First-principles data

Calculations on KTlTeF6 [P-31c, no. 163] with r2SCAN meta-GGA yield a ΔEf of -2.31 eV per atom.

Calculations on Tl3MnSe4 [I-43m] with r2SCAN+rVV10 yield a ΔEf of -0.41 eV per atom.